First-principles data

Task: estimate the r²SCAN+rVV10 result for the reaction O-[C3H9Si]* + MoOCl4 → O-MoCl4(O[C3H9Si])* at a full inhibitor layer of (dimethylamino)trimethylsilane (bound by SiMe3(NMe2) + H* → SiC3H9* + C2H7N; 2.8 per nm²) on a-SiO2 (4.1 OH/nm²) (1.45 nm² of surface per supercell) (remark: one patch of a glass that a learned potential made; the slab has a lower form).
Answer: shorter reacting Si–O bond distance at the saddle point 1.94 angstrom, max of the two reacting Si-O distances at the TS 2.29 angstrom and interatomic distance between the reacting molybdenum and oxygen atoms at the transition state 2.06 angstrom